Calculations on V2Ag2F15 [P-1, no. 2] with r2SCAN+U yield an energy of formation of -2.20 eV/atom. With HSE, we obtain for AlPt2LiO6 [R3, no. 146] a calculated least direct gap of 3.84 eV. With r²SCAN, we obtain for Tl3MnZr5 [P6_3/mcm, no. 193] a density of 9.41 g/cm³, an energy above competing phases of 77 meV/atom, a cohesive energy of 4.32 eV/atom and a states at Fermi level of 0.89 per eV per atom. Calculations on potassium hexahydridoplatinate [Fm-3m, no. 225] with the RPA on formation and cohesion (on PBE's orbitals) yield a formation energy by the RPA of -0.40 eV per atom. Calculations on KFeC3N3 [Fm-3m, no. 225] with r2SCAN+rVV10 yield a net moment of 0.00 μB/atom. With r2SCAN+U+rVV10, we obtain for CoY4LaI8 [P4/m, no. 83] a net moment of 0.00 μB/atom. Calculations on Ir3V [I4/mmm, no. 139] with GGA-PBE yield a shear modulus of 193.8 GPa and a Young's modulus of 483 GPa. Calculations on Ba2Sr2Ru2O9 [P321] with r²SCAN yield a volume of 14.5 Å³/atom. Calculations on TaRhO4 [I4_1md, no. 109] with r²SCAN yield a density of 8.58 g/cm³ and a cohesive energy of 6.28 eV/atom. With r²SCAN, we obtain for Sn2YbEuLi4 [P4/mmm, no. 123] a shear modulus of 30.4 GPa and a Young's modulus of 72 GPa. Calculations on BeRu4Ta2As [P4/mmm, no. 123] with r²SCAN yield a bulk modulus of 247 GPa. With r2SCAN+rVV10, we obtain for chromium oxybromide [Pmmn, no. 59] a density of 4.73 g/cm³ and a cohesive energy of 4.49 eV/atom. With r²SCAN, we obtain for MnLaON [R-3m, no. 166] a largest atomic moment of 3.56 μB, a magnetisation of 0.00 T and a lead of parallel spins over the best other order of -478.8 meV per magnetic atom. Calculations on OsU2C3 [Immm, no. 71] with r²SCAN yield a largest atomic moment of 1.04 μB, a magnetisation of 0.00 T, a size of the spin polarisation at Fermi level of 0.0 % and a lead of parallel spins over the best other order of -24 meV per magnetic atom. With r2SCAN+U, we obtain for LiNi2AlO4 [Cmmm] a net moment of 0.00 μB/atom. Calculations on BiCdSe2Cl [Pnma] with r2SCAN+D3 yield an energy of formation of -0.80 eV/atom.